First-principles data

* near-interface H_i at the GaAs(001)/pseudomorphic Al0.25Ga0.75As interface, 5.7 Å into the GaAs from interface 1, bonded to 1 As + 1 Ga at charge +1, bonded to 1 Ga at charge -1, Fermi level at the VBM of GaAs, against H2 molecules: HISS (remark: one site in one model; not checked against measurements) formation energy (charge +1) 0.65 eV, formation energy (charge 0) 2.08 eV